DFT results

Formula	System	Theory	Remark	Quadrupole coupling C_Q of ⁷¹Ga [MHz]
amorphous Ga2O3	Ga atom (bonded to 4 O; 2.58 Å from the defect) at interstitial H (charge -1; as a hydroxyl; nearest metals Ga at 2.3 Å, Ga at 2.5 Å, Ga at 2.6 Å, Ga at 2.9 Å and Ga at 3.2 Å)	LAK on r2SCAN geometries	such values missed their lab check; a learned potential made the glass; metals trap two of the electrons, and in HSE06 such forms are almost never as stable as charge +1; includes a lasting rearrangement of the glass	24.9